scheelite-type yttrium orthoarsenate, Ca substitutional on Y, 1 in 4 / WC / net μ_spin per cell 0.997 μ_B / largest on-site spin moment 0.054 μ_B
MgCdF4 in Cmmm, O substitutional on F (4-fold site), under +1.5% of biaxial strain in the (010) plane ({110} on the underlying tetragonal axes), 25% O / PBEsol / net μ_spin per cell 1 μ_B / largest on-site spin moment 0.812 μ_B
CoGa2O4 in Fd-3m, neutral Li interstitial, 28-atom cell / revPBE (remark: doubtful: the moment doesn't fit the electron count, so bands are partly filled on this k-mesh) / net μ_spin per cell 0.889 μ_B / largest on-site spin moment 2.542 μ_B
Li2TaNbO6 in R3, neutral Li vacancy (site 1 of 2), 40-atom cell / PBE / net μ_spin per cell 1 μ_B / largest on-site spin moment 0.106 μ_B
β-lithium orthophosphate, neutral P vacancy, 32-atom cell / PBE / net μ_spin per cell 5 μ_B / largest on-site spin moment 1.105 μ_B
YAuO2 in P63/mmc, F substitutional on O, under -1.5% of biaxial strain in the (0001) plane, 1 in 16 / PBE / net μ_spin per cell 0.961 μ_B / largest on-site spin moment 0.322 μ_B
nickel hexathiohypodiphosphate (NiPS3) in C2/m, neutral S-on-Ni antisite defect, 30-atom cell / rev-vdW-DF2+U / net μ_spin per cell 2.001 μ_B / largest on-site spin moment 1.577 μ_B
ScIn2Al3N6 in P3m1, Zn substitutional on In (site 1 of 2), 1 in 6 / PBEsol (remark: doubtful) / net μ_spin per cell 0.118 μ_B / largest on-site spin moment 0.022 μ_B
SrFe2P4O14 in P-1, Mn substitutional on Fe (site 2 of 2), 1 in 4 / BLYP (remark: not the ground state) / net μ_spin per cell 19 μ_B / largest on-site spin moment 4.024 μ_B
CdZn4S4Te in Cm, Al substitutional on Zn (site 2 of 4), 1 in 12 / PBE (remark: doubtful) / net μ_spin per cell 0.403 μ_B / largest on-site spin moment 0.028 μ_B
GaAl5P6 in Cm, neutral Al vacancy (site 3 of 5), 36-atom cell / MS2 / net μ_spin per cell 3 μ_B / largest on-site spin moment 0.238 μ_B
GeSi2N4 in P21/m, neutral N vacancy (site 2 of 4), 28-atom cell / LDA (remark: doubtful) / net μ_spin per cell 0.397 μ_B / largest on-site spin moment 0.055 μ_B
sodium ferrate(IV) (Na4FeO4) in P-1, Mg substitutional on Na (site 3 of 4), 6.25% Mg / mBJ / net μ_spin per cell 17 μ_B / largest on-site spin moment 3.992 μ_B
HfTi3O8 in P2/m, N substitutional on O (site 1 of 4), 12.5% N / MS2 / net μ_spin per cell 1 μ_B / largest on-site spin moment 0.526 μ_B
Mg4SSeTe2 in Amm2, I substitutional on S, 1 in 4 / PBEsol (remark: doubtful) / net μ_spin per cell 0.252 μ_B / largest on-site spin moment 0.008 μ_B
rutile zinc(II) fluoride, Cu substitutional on Zn, 1 in 8 / r2SCAN / net μ_spin per cell 1 μ_B / largest on-site spin moment 0.789 μ_B
SnSSe, Cl substituting for S in a sheet, 14.3% Cl / HSE06 (remark: doubtful) / net μ_spin per cell 1 μ_B
alpha-PbO2 in Pbcn, neutral Pb vacancy, 24-atom cell / PBEsol / net μ_spin per cell 4.031 μ_B / largest on-site spin moment 0.599 μ_B
Ba3Hf2SnO9 in P-3m1, N substitutional on O (next to 2 Hf), 1 in 18 / PBEsol / net μ_spin per cell 1 μ_B / largest on-site spin moment 0.599 μ_B
scheelite-type LuVO4 in I41/a, neutral H interstitial, 24-atom cell / rSCAN / net μ_spin per cell 1 μ_B / largest on-site spin moment 0.936 μ_B
Ge5Si in P63mc, neutral Ge vacancy (site 2 of 5), 36-atom cell / r2SCAN (remark: doubtful: the moment doesn't fit the electron count, so bands are partly filled on this k-mesh) / net μ_spin per cell 0.614 μ_B / largest on-site spin moment 0.178 μ_B
monoclinic yttrium orthoniobate, neutral Y-on-Nb antisite defect, 24-atom cell / optB86b-vdW / net μ_spin per cell 2 μ_B / largest on-site spin moment 0.434 μ_B
In2GaAlO6 in P-6m2, neutral In vacancy, 30-atom cell / r2SCAN / net μ_spin per cell 2.999 μ_B / largest on-site spin moment 0.351 μ_B
anatase TiO2 in I41/amd, V substituting for Ti, under +0.75% of biaxial strain in the (001) plane, 10% V / PBEsol / net μ_spin per cell 0.993 μ_B / largest on-site spin moment 0.760 μ_B
La2FeAlO6 in R-3, Ni substitutional on Fe, 1 in 4 / PBEsol / net μ_spin per cell 6.001 μ_B / largest on-site spin moment 1.540 μ_B
Mg2GaAl3O8 in P1, Ge substituting for Al (site 3 of 3), 1 in 6 / r2SCAN (remark: doubtful: the moment doesn't fit the electron count, so bands are partly filled on this k-mesh) / net μ_spin per cell 0.875 μ_B / largest on-site spin moment 0.302 μ_B
GaAl3B2N6 in Cm, neutral B vacancy (site 2 of 2), 36-atom cell / r2SCAN (remark: doubtful: the moment doesn't fit the electron count, so bands are partly filled on this k-mesh) / net μ_spin per cell 1.422 μ_B / largest on-site spin moment 0.412 μ_B
TiSi2O6 in C2, F substituting for O (site 3 of 3), 1 in 24 / PBE / net μ_spin per cell 1 μ_B
Li2MgMn3O8 in R-3m, neutral Li-on-Mn antisite defect, 28-atom cell / PBEsol / net μ_spin per cell 12 μ_B / largest on-site spin moment 2.749 μ_B
In2Ga2AlP5 in Cm, neutral interstitial Li atom, 30-atom cell / RPBE (remark: doubtful) / net μ_spin per cell 0.004 μ_B / largest on-site spin moment 0.000 μ_B
barium ferroniobate (Ba2FeNbO6) in P4/mmm, F substitutional on O (next to 2 Fe), 8.33% F / HSE06 (remark: not the ground state) / net μ_spin per cell 9.222 μ_B / largest on-site spin moment 4.037 μ_B
Mg2Zr3O8 in P63mc, La substitutional on Zr, 1 in 6 / PBE / net μ_spin per cell 0.999 μ_B / largest on-site spin moment 0.358 μ_B